DFT results

1. monoclinic SnPtSe$_4$ (space group P2/m), two-dimensional crystal, 1-layer-thick film: LDA CBM depth below vacuum 4.86 eV